DFT results

According to PBEsol, Ce₂BiN₂ (space group I4/mmm, no. 139) has a P(4f⁰) for Ce (Kondo model) of 50 %, a log₁₀(T_K/K) of 4.3 and an average 4f hybridisation strength Δ in the 3 eV window just below E_F of 467 meV.